Calculated properties

- diamond cubic Si, V<sub>Si</sub>-mediated Bi<sub>Si</sub> diffusion, path: the lowest for long-range travel, charge -1: HSE06 (remark: a change of spin could lower the barrier) E<sub>m</sub> 1.95 eV
- 3C-SiC, Al hopping between interstitial positions, path: the lowest for long-range travel, charge +3: r2SCAN (remark: not checked against measurements) E<sub>m</sub> 3.05 eV, migration volume ΔV<sub>m</sub> = ∂E<sub>m</sub>/∂P 1.7 Å³, strain derivative of the migration barrier for biaxial strain in the (001) plane (tensile positive) -33 meV/%, lower limit over orientations of the slope of hopping barrier versus tensile strain, uniaxial loading along [110] -62 meV/%, maximum strain derivative of the migration barrier over orientations, uniaxial stress along [110] (tensile strain positive) 26 meV/%
- NiSi (Pnma), Ru hopping between interstitial positions, c > a > b: r2SCAN (remark: not checked against measurements) migration barrier E<sub>m</sub> (∥ [010]) 3.07 eV, upper bound on E<sub>m</sub> for in-plane migration in (001) 3.54 eV, upper limit on the migration energy for diffusion in all three dimensions 3.60 eV, E<sub>sol</sub> of Ru at the highest saddle point (μ_Ru = E<sub>bulk</sub>) 3.65 eV, energy of the true interstitial relative to the lowest-energy configuration, in which it occupies a host site 2.17 eV, diffusion barrier between interstitial sites, excluding paths that rest on a host atom's site 1.71 eV
- Mo<sub>2</sub>N (I4<sub>1</sub>/amd), W hopping between interstitial positions: PBEsol on r²SCAN geometries (remark: not checked against measurements; the host's order may not be its lowest; the perfect host can distort, which makes this less sure; a lower, rearranged form of the interstitial may be missing; a lower path may be missing) migration barrier E<sub>m</sub> (∥ [010]) 0.79 eV, upper limit on the migration energy for diffusion in all three dimensions 0.87 eV, E<sub>sol</sub> of W at the highest saddle point (μ_W = E<sub>bulk</sub>) 7.77 eV, diffusion barrier between interstitial sites, excluding paths that rest on a host atom's site 0.56 eV
- Cu vacancy on Al/Cu-terminated D513 Cu2Al3(10-10), unreconstructed surface, lowest-energy termination: PBEsol (remark: the same calculation in r2SCAN missed its lab check on pure metals' adatoms; its lowest form is Cu vacancy plus Al on Cu's site plus Cu on Al's site; this ideal face wouldn't be stable in equilibrium) migration energy E<sub>m</sub> for motion along [010] 1.50 eV, ΔE<sub>mig</sub> (∥ [010], relative to lowest metastable state on path) 1.42 eV, migration energy E<sub>m</sub> for motion across [010] 1.04 eV, hopping barrier across [010] measured from the deepest metastable state on the hop path 0.96 eV
- Ti adatom on the mixed Si/Ti-terminated TiSi(001) surface (FeB structure), unreconstructed surface, lowest-energy termination: r2SCAN (remark: this method missed its lab check on pure metals' adatoms; its lowest form is Ti on Si's site plus Si adatom; a lower path may exist; may include the magnetism of the slab's underside; uses lower magnetic states in which it wasn't relaxed; this ideal face wouldn't be stable in equilibrium) migration energy E<sub>m</sub> for motion across [010] 2.34 eV, effective diffusion barrier across [010], formation energy plus migration barrier, stoichiometric crystal at 300 °C 3.84 eV, hopping barrier across [010] measured from the deepest metastable state on the hop path 2.14 eV
- V_Cu at the fcc Cu(100) surface, supercell enlarged to 175 sites, unreconstructed: RPBE (remark: the same calculation in r2SCAN missed its lab check on pure metals' adatoms) activation energy for migration 0.40 eV
- TiB<sub>2</sub> (P6/mmm), Ni diffusion by exchange with a vacancy, occupying the Ti lattice site, associated with a missing Ti atom: HSE06 on r²SCAN geometries (remark: not checked against measurements; an upper bound; a hybrid on so coarse a k-mesh is unreliable in a metal; activation energies built on it missed their lab check) in-plane migration barrier, (001) plane 5.05 eV
- monoclinic ZrO2 (P21/c), H migration by the interstitial mechanism, path: the lowest for long-range travel within one plane, charge -1: PBEsol (remark: not checked against measurements) E<sub>m</sub> 1.44 eV, migration volume ΔV<sub>m</sub> = ∂E<sub>m</sub>/∂P -1.3 Å³, strain derivative of the migration barrier for biaxial strain in the (001) plane (tensile positive) -6 meV/%, dE_m/dε (uniaxial stress ∥ [100], tensile ε > 0) 39 meV/%
- the Cu vacancy on Al/Cu-terminated C2/m CuAl(100), ideal cut, lowest-energy termination, cell with β = 125°: RPBE (remark: the same calculation in r2SCAN missed its lab check on pure metals' adatoms; this ideal face wouldn't be stable in equilibrium) migration energy E<sub>m</sub> for motion along [0-10] 0.86 eV
- Ni adatom on the mixed Al/Ni-terminated NiAl(110) surface (CsCl structure), ideal bulk termination: RPBE (remark: the same calculation in r2SCAN missed its lab check on pure metals' adatoms) migration energy E<sub>m</sub> for motion along [001] 0.42 eV, Arrhenius activation energy for diffusion (formation + migration) in direction [001], stoichiometric material at 300 °C 1.67 eV, migration energy E<sub>m</sub> for motion across [001] 0.42 eV, effective diffusion barrier across [001], formation energy plus migration barrier, stoichiometric crystal at 300 °C 1.67 eV
- Al<sub>3</sub>Sc (Pm-3m), W diffusion by exchange with a vacancy, occupying the Al lattice site, associated with a missing Al atom: r2SCAN (remark: not checked against measurements; activation energies built on it missed their lab check) migration barrier in all three dimensions 2.33 eV, highest transition-state energy among the impurity hops, referenced to the ground-state impurity–vacancy complex 2.33 eV
- Al vacancy on Al-terminated θ-CuAl2(001), unreconstructed surface, lowest-energy termination: RPBE (remark: the same calculation in r2SCAN missed its lab check on pure metals' adatoms) activation energy for migration 0.58 eV, Arrhenius activation energy for diffusion (formation + migration), stoichiometric material at 300 °C 1.12 eV
- adsorbed atomic Ti on Al-terminated Al<sub>3</sub>Ti(001) (D0_22 structure), unreconstructed surface, lowest-energy termination: PBEsol (remark: the same calculation in r2SCAN missed its lab check on pure metals' adatoms; its lowest form is Ti on Al's site plus Al adatom; uses lower magnetic states in which it wasn't relaxed) activation energy for migration 1.70 eV, Arrhenius activation energy for diffusion (formation + migration), stoichiometric material at 300 °C 3.55 eV, migration barrier counted from the lowest metastable state on its path 0.97 eV
- diffusion of the W self-interstitial along the (112)[1-10] symmetric tilt grain boundary in C11b WSi2: RPBE (remark: not checked against measurements; a path might leave an antisite behind) ΔE<sub>m</sub> ([1-10]) 2.06 eV
- diffusion of the Ti self-interstitial along the (101) twin boundary in C54 TiSi2, with a the shortest axis and c the longest: RPBE (remark: not checked against measurements; may depend on the cell's width) ΔE<sub>m</sub> ([-101]) 0.88 eV